Computed values

Ca5Ge3(112) (I4/mcm); RPBE; adsorption energy of H by RPBE -0.62 eV
O4PbZr (P21); the study of doping limits (r2SCAN, against HSE06's band edges); p-type doping limit above the valence-band top 1.07 eV; n-type doping limit below the conduction-band bottom -0.52 eV
AgCu2Y6(101) (Immm); r2SCAN+rVV10; work function 3.46 eV
ZrAsS (Immm), (010) surface; r2SCAN+rVV10; surface energy 0.96 J/m²
Cd2CuGaTe4 (Pmn21); r2SCAN+rVV10; net moment 0.00 μB per atom
Bi5Hg2In (Cm); r2SCAN+rVV10; elongation of the equilibrium shape 1.02; flatness of the equilibrium shape 1.017; share of the equilibrium shape on its main form of face 24 %; mean surface energy of the equilibrium shape 0.43 J/m²; formation energy of a 5 nm particle 0.197 eV per atom; sphericity of the equilibrium shape 0.96
Al9Ir2La(110) (I41/amd); DFT (r2SCAN); surface energy 1.20 J/m²
Ba5Sn3 (I4/mcm); DFT (r2SCAN); shear modulus 15 GPa; Young's modulus 36 GPa
O28OsSi7Y8 (Cm); r2SCAN0; energy of formation -3.37 eV per atom
BN4Zr5 (I4/m); RPBE; adsorption energy of CO by RPBE -1.303 eV
IrU (Cmcm); DFT (r2SCAN); energy of formation -0.68 eV per atom
CdCuF4 (I4/mcm); r2SCAN+U; density 5.73 g/cm³; energy above competing phases -9 meV/atom
IrSr (R-3m); r2SCAN+rVV10; energy of formation -0.26 eV per atom
Sc3VO (P4/mmm); DFT (r2SCAN); density 3.81 g/cm³; energy above competing phases 66 meV/atom; cohesive energy 5.14 eV/atom; states at Fermi level 0.50 per eV per atom
spinel CdCr2O4 (Fd-3m); DFT (r2SCAN); density 5.84 g/cm³; energy above competing phases -34 meV/atom; cohesive energy 4.89 eV/atom [measured: density = 5790 kg/m³]
PbSe3 (P21/m); r2SCAN+rVV10; net moment 0.00 μB per atom
D022 Pd3V; DFT (r2SCAN); elongation of the equilibrium shape 1; flatness of the equilibrium shape 1.01; mean surface energy of the equilibrium shape 1.78 J/m²; formation energy of a 5 nm particle -0.072 eV per atom; sphericity of the equilibrium shape 0.94
Sc4TeS2 (Cmcm), (131) surface; DFT-PBEsol; work function 3.30 eV
B2Pd13(03-2) (P-1); DFT (r2SCAN); surface energy 1.73 J/m²
CoLaNd2(021) (Pnma); DFT (r2SCAN); surface energy 0.85 J/m²
La3O6Rh (R-3); hybrid DFT (HSE06); calculated least direct gap 3.32 eV; calculated band gap with spin-orbit coupling 3.25 eV
Ni2RuTa (P4/mmm); DFT (r2SCAN); calculated band gap 0.00 eV
Ga2Se2S (Imm2); hybrid DFT (HSE06); calculated least direct gap 2.48 eV; calculated band gap with spin-orbit coupling 2.44 eV
Ag2HgSnTe3S (Cm), Na on S's site; a hydrogen-like model (on r2SCAN+rVV10's band mass) (remark: a hydrogen-like estimate); defect's acceptor level by DD-RSH-CAM, above the valence-band top 0.03 eV; defect's deepest level by DD-RSH-CAM, from the nearer band edge 0.03 eV